| Compound | Space group | Method | Energy of mixing from In5AlN6 and In5GaN6 in the P-4m2 structure [meV/atom] |
|---|---|---|---|
| In10AlGaN12 | I-42m | PBEsol | 0.213 |